Computed values

At the transition-state theory on ωB97M-V//r2SCAN+rVV10 level, the reaction [C4H11O2Si]* + Ru(tmm)(CO)3 → [C4H11O2Si]Ru(tmm)(CO)2* + CO (Ru(tmm)(CO)3 = tricarbonyl(trimethylenemethane)ruthenium) at a full inhibitor layer of butyltrihydroxysilane (bound by Si(nBu)(OH)3 + H* → SiC4H11O2* + H2O; 2.8 per nm²), less one molecule per cell, on amorphous SiO2 with 4.1 OH per nm² (1.45 nm² cell, gas at 10 Pa) (remark: not checked against measurements; from a constrained structure, not a true saddle; one patch of a glass that a learned potential made; the slab has a lower form; with estimated vibrations) shows a log10 of the first-order rate constant for reaction of the adsorbed species, in s⁻¹, at 250 °C of -5.4.